Simulation summary

At the r2SCAN meta-GGA level, an O atom (bonded to 2 In and 2 Zn; 3.27 Å from the defect) at an O vacancy holding one H (charge +1; as H on metal; the missing O was bonded to 3 In; nearest metals In at 2.0 Å, In at 2.2 Å, In at 2.3 Å, Ga at 3.2 Å and Zn at 3.6 Å) in InGaZnO4 in a low-density amorphous state at 4.75 g/cm³ (remark: such values missed their lab check; a learned potential made the glass) shows a NQCC C_Q for ¹⁷O of -3.04 MHz and a ηQ of 0.55.